We ran DFT (PBEsol) on a thin film exposing the (101) face of Ba₄CaZn (approximately 8 Å thick, indexed in the ordered unit cell, with Sr on the outermost Ba sites) and found that its density of states within about 0.2 eV of the Fermi level is 1.674 states/eV per atom.
When the Al₄Ir₅W (1 0 1) surface (space group P4/mmm, No. 123) (11.4 Å thick film) is calculated with HSE06 hybrid DFT, the density of states within about 0.2 eV of the Fermi level is 0.267 states/eV per atom.